First-principles data

CdZn4Se3Te2 (No. 8) was studied in PBEsol, where its lowest zone-center optical phonon frequency (negative if imaginary) equals 35.43 cm^-1.
CaInBr3 (No. 160) was studied in PET-OMAD-S (machine-learned potential), where its lowest zone-center optical phonon frequency (negative if imaginary) equals 14.89 cm^-1.